Simulation summary

Crystal & Symmetry & Theory & Result \\
\hline
monoclinic Na$_3$AgC$_4$ & C2/m, No. 12 & r²SCAN & net moment 0.00 μB/atom \\
CsMnIO6 & P312 & r2SCAN+rVV10 & bulk modulus 63 GPa \\
monoclinic BeCO$_3$ & P2$_1$/c, No. 14 & r2SCAN+rVV10 & volume 9.2 Å³/atom \\
hexagonal Sr$_3$Rh(CN)$_3$ & P6$_3$/m, No. 176 & r²SCAN & density 3.97 g/cm³; cohesive energy 5.54 eV/atom \\